Computed values

Within PBEsol on HSE06 geometries, the (Pt_Si–S_Si) defect complex in Si-I (charge +1, spin 1/2, about C1 symmetry, nucleus: Pt with 3 Si at 2.33 to 2.35 Å and 1 S at 2.45 Å, part of the defect and with the most spin) (remark: transition-metal guests' couplings missed their lab check; the orbital term is left out, and may be large) is found to have an anisotropic ¹⁹⁵Pt hyperfine coupling constant b (A∥ = a + 2b) of 181 MHz.